Computed values

| Crystal | Space group | Case | measured | Theory | Result |
|---|---|---|---|---|---|
| Sn7Ir4Ge | P-43m | - | - | r2SCAN | volume 21.0 Å3/atom |
| Zn2CuTlO4 | I-42m | - | - | r2SCAN | magnetic moment per atom 0.00 μB/atom |
| GaMg2 | Pnnm | - | - | r2SCAN, for the best-conducting or the mean polarisation | lowest plasmon excitation energy (polarization-averaged or polarized along the best-conducting direction) 12.43 eV |
| dilithium telluride | P4/nmm | - | - | r2SCAN | bulk modulus B 26 GPa |
| LaCoN | P42/mmc | - | - | r2SCAN | volume 16.6 Å3/atom |
| Co3Nb2MgSb3 | Imm2 | temperature: 300 | - | Boltzmann equation in r2SCAN | κl,avg (300 K, phonon BTE, r2SCAN) 13.27 W/mK; κ_lat along the lowest-conductivity axis (T = 300 K, BTE, r²SCAN) 11.43 W/mK; r2SCAN Boltzmann-transport lattice thermal conductivity anisotropy (highest/lowest direction) at room temperature 1.29; average phonon broadening relative to mode frequency at room temperature from the BTE with the r2SCAN functional 0.53 %; off-diagonal share of the lattice thermal conductivity at room temperature from r2SCAN Boltzmann transport 1.32 % |
| Sc4As3 | I-43d | - | - | r2SCAN | theoretical band gap 0.00 eV |
| Ag2MgSnTe4 | I-4 | - | - | r2SCAN | modulus of rigidity (G) 13 GPa; E-modulus 35 GPa |
| copper aluminum dioxide | I-42d | - | CuAlO2 (rhombohedral, R-3m): density 5.104 g/cm³ (X-ray) | r2SCAN | ρ_calc 4.65 g/cc; energy above the convex hull of competing phases 200 meV/atom; D(EF) 0.04 per eV per atom |
| PbNiTh | F-43m | - | - | r2SCAN | volume 24.2 Å3/atom |
| Cs2Cr3Te4 | C2/c | - | - | HSE06 | theoretical band gap 1.61 eV |
| La2Po5O13 | I-4m2 | - | - | HSE06 | theoretical band gap 2.54 eV |
| TiNi2ZnLi2O6 | C2/m | - | - | r2SCAN | ρ_calc 5.28 g/cc; energy above the convex hull of competing phases 46 meV/atom; energy of cohesion 5.02 eV per atom |
| Pb4CaSe5 | P4/nmm | (110) surface | - | r2SCAN+rVV10 | γ_surf 0.38 J/m^2 |
| GaAuSe2 | Ibam | - | - | r2SCAN+rVV10 | volume 24.0 Å3/atom |
| AuPt2SrB | P4mm | - | - | phonons alone in r2SCAN, at 300 K | r2SCAN electron mean free path at room temperature 37.8 nm |
| CoY3O | Pnma | - | - | r2SCAN | magnetic moment per atom 0.00 μB/atom |
| TlGeTe2 | P21/c | temperature: 300 | - | r2SCAN+rVV10 | c-axis lattice thermal conductivity at room temperature from the Boltzmann transport equation with r2SCAN 0.35 W/mK |
| CoNi2Ga2Ge | P212121 | - | - | r2SCAN | magnetic moment per atom 0.00 μB/atom |
| La2Mg | I4/mmm | - | - | r2SCAN | formation energy -0.09 eV per atom |
| RhCoZnO4 | Imma | (110) surface, no spin | - | r2SCAN | γ_surf 1.68 J/m^2 |
| Mg13Cr3S16 | Im-3 | - | - | r2SCAN | magnetic moment per atom 0.38 μB/atom |
| Ag2MgGeTe4 | Pc | - | - | r2SCAN+rVV10 | volume 31.4 Å3/atom |
| GaSbS4 | I-4 | wavelength: 355, thickness: 2000, diameter: 80, bias: 5, gap: HSE06, bands: semilocal | - | HSE06, with r2SCAN's spin-orbit correction | theoretical absorber energy bandgap (Eg) in the photodiode 2.79 eV |